Simulation summary

formula	symmetry	system	theory	remark	result	experimental value
Si	C2/m	-	evGW0@r2SCAN	-	computed smallest direct gap 1.162 eV	Si (phase not stated): smallest direct gap 3.4 eV (4 K)
aluminum	Im-3m	-	hybrid DFT (HSE06)	-	computed band gap 0.00 eV	Al (phase not stated): band gap 0 eV (a metal, no gap)
Ta-Al-W-Mo compound TaAlW2Mo2	I4/mmm	-	PET-OMat-S (machine-learned potential)	-	elastic constant C44 87.01 GPa; Poisson's ratio (Hill average) 0.354; longitudinal speed of sound in a polycrystal 4.933 km/s; transverse speed of sound in a polycrystal 2.348 km/s; elastic Debye temperature 311.1 K	-
titanium gallium nitride (Ti6Ga2N)	Fm-3m	-	DFT (PBEsol)	-	energy of formation -0.75 eV per atom	-
CaGa2Se2Te2	Cccm	-	DFT (PBEsol)	-	transverse speed of sound in a polycrystal 1.768 km/s; elastic Debye temperature 194.6 K	-
Cd2SnSeTe2	Immm	-	DFT (PBEsol)	-	computed band gap 0.00 eV	-
Cu4P6N12O	I-43m	-	PET-OMat-S (machine-learned potential)	without LO-TO splitting	top optical phonon 1041 cm⁻¹	-
Ga5Al3TeSe7	P3m1	-	HSE06+D3	-	volume 25.9 Å³ per atom	-
GeSi2O6	C222	+1.6% equibiaxial strain in (001), other strain components zero	DFT (r2SCAN)	-	energy relative to the unstrained cell 5.253 meV/atom; mean in-plane stress, positive in tension 4.054 GPa	-
Hg5CdS3Se3	P3m1	cell parameters taken from Hg5ZnS3Se3	hybrid DFT (HSE06)	-	computed band gap 0.26 eV	-
BaSrCa4P2As2	I4mm	-	DFT (r2SCAN)	-	energy of formation -1.19 eV per atom	-
Ti3Nb3Pd2	R32	-	PET-OMat-S (machine-learned potential)	-	elastic constant C44 79.46 GPa; Poisson's ratio (Hill average) 0.311; longitudinal speed of sound in a polycrystal 5.533 km/s; transverse speed of sound in a polycrystal 2.896 km/s; elastic Debye temperature 376.3 K	-
lanthanum nickel sulfide (LaNi2S4)	I41/a	-	DFT (PBEsol)	-	lowest optical phonon at the zone centre (negative if imaginary) 48.57 cm⁻¹	-
Ca-Mg-Ag-In compound Ca2MgAg4In3	P-4m2	-	DFT (r2SCAN)	-	density of states within about 0.2 eV of the Fermi level 0.508 states/eV per atom	-
nickel silver copper oxide (NiAg2CuO4)	P2/m	biaxially strained by +1% in the (001) plane	hybrid DFT (HSE06)	-	largest spin moment on one atom 0.968 μB	-
Cd5HgS5Te	P3m1	at 2 GPa	PBE0	doubtful: the result may owe much to the strain of another method's geometry	computed smallest direct gap 1.044 eV	-